Compound	Space group	System	Method	Calculated band-gap energy [eV]	lab value
fluorite CdF₂	Fm-3m, no. 225	(111) face, t_film = 6.3 Å	HSE06@PBE	5.18	bulk CdF2 (cubic fluorite, Fm-3m): band gap = 8.0 eV
AlGa₃N₄	C2/m, no. 12	-	DFT (LDA)	0.74	Al0.25Ga0.75N (alloy, amorphous): optical gap = 4.1 eV (film, from transmission cutoff near 300 nm, UV-visible transmission)
Mg₂Si	-	(110)-oriented film, ~11 Å thick	DFT-HSE06	0.70	-
IIn	Cmcm, no. 63	(001) face, t_film = 7.0 Å	HSE06@PBE	2.52	-
MoTe₄W	Cm, no. 8	isolated sheet, 1 layer thick	DFT-r2SCAN	1.17	-
trigonal Te	-	(10-11) face, t_film = 14.8 Å	DFT-HSE06	0.00	bulk Te (P3121): band gap = 0.33 eV (298 K)
Al₄Co₂NiPt	P4/mmm, no. 123	-	DFT-PBE	0.00	-
sellaite (F₂Mg)	-	(110) face, t_film = 6.5 Å	HSE06@PBE	8.30	bulk F2Mg (P42/mnm): band gap = 12.2 eV
Cs4Si2AsP3	Cm	-	DFT-PBEsol	1.16	-
C₃HfTa₂	I4/mmm, no. 139	(110) face, t_film = 9.0 Å	DFT-PBEsol	0.00	-
GaO₃Y	R3c, no. 161	-	DFT-r2SCAN	4.67	-
beta-BFe	-	(010) face, t_film = 8.8 Å	rev-vdW-DF2	0.00	bulk BFe (Pnma): band gap = 0 eV (a metal, no gap)